DFT results

* InGaZnO₄ (amorphous), O atom (bonded to 2 In and 1 Zn; 2.74 Å from the defect) at an O vacancy (charge +2; the missing O was bonded to 2 Ga and 1 Zn; nearest metals Zn at 2.1 Å, Ga at 2.4 Å, Zn at 2.9 Å, Ga at 2.9 Å and In at 3.1 Å): LAK on r2SCAN geometries (remark: such values missed their lab check; a learned potential made the glass) ¹⁷O quadrupole coupling constant (C_Q) 5.29 MHz
* In₂O₃ (amorphous), O atom (bonded to 4 In at 2.09 to 2.23 Å), non-defective cell, melt-quench realization 7: r2SCAN with semicore states (remark: such values missed their lab check; a learned potential made the glass) ¹⁷O quadrupole coupling constant (C_Q) -2.48 MHz
* amorphous indium zinc oxide with an atomic In:Zn ratio of 2:1, O atom (bonded to 3 In and 1 Zn; 3.43 Å from the defect) at an O vacancy holding two H (charge +2; as one H on metal and a hydroxyl; the missing O was bonded to 3 In and 1 Zn; nearest metals In at 2.1 Å, In at 2.1 Å, In at 2.6 Å, Zn at 2.9 Å and In at 3.2 Å): HSE06 on r2SCAN geometries (remark: such values missed their lab check; a learned potential made the glass) ¹⁷O quadrupole coupling constant (C_Q) 2.99 MHz
* amorphous multicomponent oxide with In, Ga and Zn cations in a mole ratio of 1:4:1, O atom (bonded to 1 In and 2 Ga at 1.82 to 2.22 Å), non-defective cell, melt-quench realization 7: r2SCAN with semicore states (remark: such values missed their lab check; a learned potential made the glass; the sign means little, as η is near 1) ¹⁷O quadrupole coupling constant (C_Q) 4.52 MHz